Calculated properties

Formula & System & Functional & Remark & Result \\
\hline
In vacancy near the In-terminated InAs(001)/HfO2 interface & 3.5 Å into the InAs from interface 2, the lower cation-terminated (001) face of InAs against HfO2, at a site bonded to 4 As & r2SCAN & one site in one model; one charge is only metastable; a nearby site is lower; a lower state of another sort isn't counted; the same calculation in HSE06 missed its lab check & thermodynamic charge transition level ε(-2/-3) referenced to the InAs valence band maximum 0.32 eV \\
V_As defect in the vicinity of the interface between Al2O3 and the In-terminated (001) surface of InAs & 8.2 Å into the InAs from interface 2, the lower cation-terminated (001) face of InAs against Al2O3, at a site bonded to 4 In & HSE06 & one site in one model; one charge is only metastable; includes a wider rearrangement of the stack; a charge may be bound only by the small cell; this method missed its lab check & thermodynamic charge transition level ε(-2/-3) referenced to the InAs valence band maximum 1.27 eV; EC − Et (-2/-3, InAs) -1.02 eV; defect level (-2/-3) above EV of a-Al2O3 3.06 eV; E_CBM(a-Al2O3) − ε(-2/-3) 2.37 eV \\